Simulation summary

| compound | space group | method | intraband plasma frequency [eV] | Fermi velocity v$_F$ (rms) [×10⁵ m/s] | resistivity–mean free path product (ρλ) [×10⁻¹⁶ Ω m²] | lowest plasma frequency ω$_p$ [eV] | largest principal value of ω$_p$ [eV] | ρ$_{0λ}$ along the best axis [×10⁻¹⁶ Ω m²] |
|---|---|---|---|---|---|---|---|---|
| ordered In$_{1.5}$Ga$_{0.5}$Bi | Pmc2$_1$ | r2SCAN+rVV10 | 5.27 | 9.11 | 17.6 | 4.69 | 6.23 | 13.9 |
| ZrAu$_4$Ga$_2$ | R-3m | r²SCAN | 5.08 | 6.08 | 12.4 | 4.35 | 5.40 | 11.1 |
| LaPtBN | P4/nmm | r²SCAN | 4.53 | 6.25 | 15.6 | 4.39 | 4.79 | 14.4 |
| Pb$_2$ZnCoO$_6$ | R3 | r2SCAN+U | 0.49 | 1.98 | 646 | 0.46 | 0.50 | 605 |